Calculated properties

We ran PBEsol ΔSCF on r²SCAN+rVV10 geometries on a C atom (in C9H23HfN3; bonded to 3 H and N; one of 3 alike) of the adsorbed product of the step O-Hf(NEtMe)3* + O → O-Hf(NEtMe)2(NMeCHMe)* + OH (earlier: Hf(NEtMe)4 binds at O-H and loses NEtMe as HNEtMe) on hydroxylated monoclinic HfO2(-111) surface (2.3 terminal OH/nm², 2.3 bridging OH/nm²) (at a coverage of 0.76/nm²) (remark: not checked against measurements; the product may have lower forms) and found that its C 1s binding-energy shift relative to gas-phase Hf(NEtMe)4 (C bonded to 3 H and N), averaged over 4 atoms of this kind is -0.60 eV. We ran HSE06 ΔSCF on r²SCAN+rVV10 geometries on a C atom (in C6H18N3Zr; bonded to 3 H and N; one of 6 alike) of the adsorbed product of the step O-H* + Zr(NMe2)4 → O-Zr(NMe2)3* + HNMe2 on hydroxylated (-111) surface of monoclinic ZrO2 with 4.5 bridging OH groups per nm² (at a coverage of 0.75/nm²) (remark: not checked against measurements; the product may have lower forms) and found that its C 1s core-level binding-energy shift relative to C bonded to 3 H and N in gaseous Zr(NMe2)4, averaged over 8 such atoms is -0.79 eV.